Calculated properties

When Ag8 Mg2 Zn1 (space group No. 44) is calculated with r²SCAN, the unscreened plasma energy of free electrons is 7.29 eV, the least unscreened plasma energy over polarisations is 7.08 eV, the lowest plasmon is 7.19 eV, the plasmonic quality −ε1/ε2 at 633 nm is 3.6, the sunlight absorbed by an opaque piece is 14 % and the daylight through a 10 nm film is 44 %.
When Au1 Nb2 Pt1 (space group No. 65) is calculated with r²SCAN, the unscreened plasma energy of free electrons is 6.00 eV, the least unscreened plasma energy over polarisations is 5.46 eV, the lowest plasmon is 13.39 eV, the plasmonic quality −ε1/ε2 at 633 nm is 0.44, the sunlight absorbed by an opaque piece is 35 % and the daylight through a 10 nm film is 22 %.
We ran r²SCAN on Ga1 Ni2 Zr2 (space group No. 127) and found that its unscreened plasma energy of free electrons is 3.70 eV, its least unscreened plasma energy over polarisations is 2.60 eV, its lowest plasmon is 16.12 eV, its sunlight absorbed by an opaque piece is 42 %, its daylight through a 10 nm film is 20 % and its width of hyperbolic range is 0.00 eV.
When Sr2PdZn4Ge3 (space group P-4m2) is calculated with r²SCAN, the unscreened plasma energy of free electrons is 3.78 eV, the least unscreened plasma energy over polarisations is 2.71 eV, the lowest plasmon is 12.94 eV, the sunlight absorbed by an opaque piece is 47 %, the daylight through a 10 nm film is 21 % and the width of hyperbolic range is 0.00 eV.
We ran r²SCAN on Ag1 Ru1 Y2 (space group No. 225) and found that its unscreened plasma energy of free electrons is 5.02 eV, its lowest plasmon is 10.04 eV, its plasmonic quality −ε1/ε2 at 633 nm is 0.30, its sunlight absorbed by an opaque piece is 41 %, its daylight through a 10 nm film is 30 % and its mean interband ε2 from 800 to 2500 nm is 29.
When Cu1 Ge1 Sr1 (space group No. 187) is calculated with r²SCAN, the unscreened plasma energy of free electrons is 4.77 eV, the least unscreened plasma energy over polarisations is 2.16 eV, the lowest plasmon is 3.11 eV, the width of clear window above plasmon is 0.00 eV, the plasmonic quality −ε1/ε2 at 633 nm is 0.70 and the sunlight absorbed by an opaque piece is 43 %.
We ran r²SCAN on Y2Rh5InGe2 (space group P4/mbm) and found that its unscreened plasma energy of free electrons is 3.20 eV, its least unscreened plasma energy over polarisations is 1.63 eV, its lowest plasmon is 13.40 eV, its plasmonic quality −ε1/ε2 at 633 nm is 0.01, its sunlight absorbed by an opaque piece is 45 % and its daylight through a 10 nm film is 28 %.
When Ag2 Au3 Ga1 (space group No. 15) is calculated with r²SCAN, the unscreened plasma energy of free electrons is 6.86 eV, the least unscreened plasma energy over polarisations is 6.74 eV, the plasmonic quality −ε1/ε2 at 633 nm is 2.4, the sunlight absorbed by an opaque piece is 20 %, the daylight through a 10 nm film is 41 % and the width of hyperbolic range is 0.00 eV.
When Au1 Ir2 Mg8 (space group No. 12) is calculated with r²SCAN, the unscreened plasma energy of free electrons is 4.62 eV, the least unscreened plasma energy over polarisations is 4.17 eV, the lowest plasmon is 13.21 eV, the plasmonic quality −ε1/ε2 at 633 nm is 0.38, the sunlight absorbed by an opaque piece is 34 % and the daylight through a 10 nm film is 26 %.
We ran r²SCAN on As2 Sc1 Zr2 (space group No. 127) and found that its unscreened plasma energy of free electrons is 1.92 eV, its least unscreened plasma energy over polarisations is 1.39 eV, its lowest plasmon is 18.26 eV, its sunlight absorbed by an opaque piece is 50 %, its daylight through a 10 nm film is 27 % and its width of hyperbolic range is 0.00 eV.
When half-Heusler YbPdSb is calculated with r²SCAN, the unscreened plasma energy of free electrons is 3.49 eV, the lowest plasmon is 13.84 eV, the sunlight absorbed by an opaque piece is 61 %, the daylight through a 10 nm film is 51 % and the mean interband ε2 from 800 to 2500 nm is 5.9.
We ran r2SCAN+rVV10 on Ag3 Bi2 Sr1 (space group No. 12) and found that its unscreened plasma energy of free electrons is 2.78 eV, its least unscreened plasma energy over polarisations is 1.81 eV, its lowest plasmon is 10.64 eV, its sunlight absorbed by an opaque piece is 49 %, its daylight through a 10 nm film is 22 % and its width of hyperbolic range is 0.00 eV.
We ran r²SCAN on Rh2 Sc4 Zn1 (space group No. 166) and found that its unscreened plasma energy of free electrons is 3.74 eV, its least unscreened plasma energy over polarisations is 3.60 eV, its lowest plasmon is 12.64 eV, its plasmonic quality −ε1/ε2 at 633 nm is 0.21, its sunlight absorbed by an opaque piece is 47 % and its daylight through a 10 nm film is 38 %.
When Cu1 Pd1 Sn1 (space group No. 107) is calculated with r²SCAN, the unscreened plasma energy of free electrons is 7.12 eV, the least unscreened plasma energy over polarisations is 7.02 eV, the lowest plasmon is 15.72 eV, the plasmonic quality −ε1/ε2 at 633 nm is 1.1, the sunlight absorbed by an opaque piece is 31 % and the daylight through a 10 nm film is 39 %.
When Ga1 Pt1 Ta6 (space group No. 200) is calculated with r²SCAN, the unscreened plasma energy of free electrons is 3.51 eV, the lowest plasmon is 20.83 eV, the plasmonic quality −ε1/ε2 at 633 nm is 0.08, the sunlight absorbed by an opaque piece is 37 %, the daylight through a 10 nm film is 14 % and the mean interband ε2 from 800 to 2500 nm is 45.
We ran r²SCAN on Al3 Pd1 Sc1 (space group No. 62) and found that its unscreened plasma energy of free electrons is 3.74 eV, its least unscreened plasma energy over polarisations is 2.37 eV, its lowest plasmon is 15.44 eV, its plasmonic quality −ε1/ε2 at 633 nm is 0.05, its sunlight absorbed by an opaque piece is 41 % and its daylight through a 10 nm film is 24 %.
We ran r²SCAN on Hg3 Sn3 Th2 (space group No. 47) and found that its unscreened plasma energy of free electrons is 5.04 eV, its least unscreened plasma energy over polarisations is 4.83 eV, its lowest plasmon is 12.98 eV, its plasmonic quality −ε1/ε2 at 633 nm is 0.62, its sunlight absorbed by an opaque piece is 30 % and its daylight through a 10 nm film is 25 %.
We ran r²SCAN on RhIrZn2 (space group Cm) and found that its unscreened plasma energy of free electrons is 4.97 eV, its least unscreened plasma energy over polarisations is 3.47 eV, its lowest plasmon is 13.45 eV, its plasmonic quality −ε1/ε2 at 633 nm is 0.00, its sunlight absorbed by an opaque piece is 38 % and its daylight through a 10 nm film is 16 %.
We ran r²SCAN on Ca3Rh2Ge7 (space group Cmmm) and found that its unscreened plasma energy of free electrons is 4.39 eV, its least unscreened plasma energy over polarisations is 2.49 eV, its lowest plasmon is 15.54 eV, its plasmonic quality −ε1/ε2 at 633 nm is 0.42, its sunlight absorbed by an opaque piece is 38 % and its daylight through a 10 nm film is 31 %.
When Ba1 In2 Ir1 Pd1 (space group No. 129) is calculated with r²SCAN, the unscreened plasma energy of free electrons is 4.02 eV, the least unscreened plasma energy over polarisations is 3.00 eV, the lowest plasmon is 10.51 eV, the plasmonic quality −ε1/ε2 at 633 nm is 0.36, the sunlight absorbed by an opaque piece is 39 % and the daylight through a 10 nm film is 31 %.
We ran r²SCAN on As1 Ba2 Pd6 Sn1 (space group No. 166) and found that its unscreened plasma energy of free electrons is 2.98 eV, its least unscreened plasma energy over polarisations is 2.40 eV, its lowest plasmon is 10.33 eV, its sunlight absorbed by an opaque piece is 49 %, its daylight through a 10 nm film is 30 % and its width of hyperbolic range is 0.00 eV.
When C1 Hf1 In1 Zr1 (space group No. 160) is calculated with r²SCAN, the unscreened plasma energy of free electrons is 3.83 eV, the least unscreened plasma energy over polarisations is 1.44 eV, the lowest plasmon is 15.22 eV, the sunlight absorbed by an opaque piece is 49 %, the daylight through a 10 nm film is 29 % and the width of hyperbolic range is 0.08 eV.
We ran r²SCAN on N1 Sc1 Zr4 (space group No. 15) and found that its unscreened plasma energy of free electrons is 2.02 eV, its least unscreened plasma energy over polarisations is 1.68 eV, its lowest plasmon is 15.63 eV, its sunlight absorbed by an opaque piece is 44 %, its daylight through a 10 nm film is 23 % and its width of hyperbolic range is 0.00 eV.
When B1 Ge3 Nb5 (space group No. 193) is calculated with r²SCAN, the unscreened plasma energy of free electrons is 3.53 eV, the least unscreened plasma energy over polarisations is 3.30 eV, the lowest plasmon is 21.08 eV, the sunlight absorbed by an opaque piece is 42 %, the daylight through a 10 nm film is 23 % and the width of hyperbolic range is 0.00 eV.